{"formula": "ZnWO4", "sg": "C2/m", "xc": "r²SCAN", "total magnetic moment per atom [μB per atom]": 0.00}
{"formula": "P2Br3Cl4", "sg": "R3", "xc": "r2SCAN+D4", "total magnetic moment per atom [μB per atom]": 0.00}
{"formula": "Rh2S3", "sg": "Pbcn", "xc": "r²SCAN", "total magnetic moment per atom [μB per atom]": 0.00}
{"formula": "RbLuTeS", "sg": "R3m", "xc": "r2SCAN+rVV10", "total magnetic moment per atom [μB per atom]": 0.00}
{"formula": "Ni2TaGa", "sg": "Fm-3m", "xc": "r2SCAN+rVV10", "total magnetic moment per atom [μB per atom]": 0.00}
{"formula": "Tl2CdBr4", "sg": "P21", "xc": "r2SCAN+rVV10", "total magnetic moment per atom [μB per atom]": 0.00}
{"formula": "VB2N2", "sg": "P63/mmc", "xc": "r²SCAN", "total magnetic moment per atom [μB per atom]": 0.00}
{"formula": "ArSi3O6", "sg": "I41/amd", "xc": "r²SCAN", "total magnetic moment per atom [μB per atom]": 0.00}